Computed values

[revPBE] trigonal Fe₂Ni [No. 164], (0001) facet, 12.1 Å thick film: computed band gap = 0.00 eV
[LAK] monoclinic Fe₃Co₂Ni₃ [No. 6]: magnetic moment = 1.77 μB per atom
[GGA-PBEsol] hexagonal ordered W₀.₅Mo₀.₅N [No. 187], (112̄0) facet, 4.3 Å thick film: mean distance to the nearest neighbour = 2.071 Å, distance between the film's outermost nuclei = 2.685 Å, shortest distance between two atoms = 2.038 Å
[GGA-PBE] orthorhombic TiGeSi [No. 43], (100) facet, 6.2 Å thick film: work function = 4.02 eV
[GGA-PBE] monoclinic ordered NiGe₀.₅Si₀.₅ [No. 4]: density of states within about 0.2 eV of the Fermi level = 0.350 states/eV per atom
[SCAN] fluorite-type Al₂Cu, neutral Al_Cu center, in the aluminum-rich limit, using a cell of 24 atoms (remark: doubtful: it includes the strain energy of another functional's geometry): formation energy = 0.69 eV
[AM05] monoclinic Mg₄Ni₃ [No. 12], (110) facet, 11.4 Å thick film: density of states within about 0.2 eV of the Fermi level = 0.676 states/eV per atom
[LAK] cubic ordered Ca₃Si₀.₅Ge₀.₅N [No. 225]: density of states within about 0.4 eV of the Fermi level = 0.654 states/eV per atom, energy of mixing from Ca3GeN and Ca3SiN in the Pm-3m structure = 0.193 meV/atom
[GGA-PBE] SnSi3 [R3m], (11-20) surface, 8.1 Å film, hydrogen-capped: ionization energy = 4.69 eV
[GGA-PBE] tetragonal Ta₂Co [No. 140]: formation energy = -0.25 eV per atom
[PBE+D3(BJ)] rhombohedral SiC₃ [No. 160]: computed smallest direct gap = 3.118 eV
[optB88-vdW] hexagonal NbMoS₄ [No. 187], neutral Mo_Nb center, calculated in a cell of 24 atoms (remark: doubtful): density of states within about 0.4 eV of the Fermi level = 0.307 states/eV per atom
[GLLB-SC] WMoS4 [Pmmn]: computed smallest direct gap = 1.819 eV; vs experiment: Mo0.5W0.5S2 (alloy, P63/mmc): smallest direct gap = 1.86 eV (300 K, A exciton transition energy, exciton binding not added)
[MACE-MPA-0+D3(BJ) (machine-learned potential)] trigonal barium antimonate [No. 162], neutral v_O center, 27-atom supercell, referenced to the pure elements: formation energy = 4.32 eV
[LDA] CuPt-ordered In₀.₅Ga₀.₅Sb, (112̄0) facet, 8.9 Å thick film: mean distance to the nearest neighbour = 2.664 Å, distance between the film's outermost nuclei = 7.573 Å, shortest distance between two atoms = 2.613 Å
[rev-vdW-DF2] CdI2-type hafnium disulfide: formation energy = -1.78 eV per atom
[PET-OMAD-S (machine-learned potential)] trigonal GaSc₂N₃ [No. 164]: formation energy = -1.44 eV per atom
[HSEsol] GePtS2Se2 [P2/m], sheet, 2 layers: electron affinity = 4.80 eV
[PBEsol0] CdCl2-type cobalt chloride, 2D slab, 2-layer slab: largest spin moment on one atom = 2.681 μB
[GGA-PBE] orthorhombic SnSi₂Ge₃ [No. 44], (010) facet, film thickness: 18.2 Å, termination: H: ionization energy = 4.15 eV
[revTPSS] trigonal Cd₂HgS₃ [No. 156], neutral v_S center (site 4 of 6), 36-atom supercell, referenced to the pure elements (remark: doubtful: it includes the strain energy of another functional's geometry): formation energy = 1.54 eV
[GGA-PBEsol] rhombohedral La₂Hf₃CN₄ [No. 166]: density of states within about 0.4 eV of the Fermi level = 0.226 states/eV per atom
[r²SCAN] rhombohedral GST124 [No. 166], (101̄1) facet, 11.0 Å thick film (remark: doubtful): density of states within about 0.2 eV of the Fermi level = 0.178 states/eV per atom
[GGA-PBE] rhombohedral Ga₂AsBi [No. 160], (112̄0) facet, 10.5 Å thick film (remark: doubtful: it includes the strain energy of another functional's geometry): surface energy = 0.30 J/m²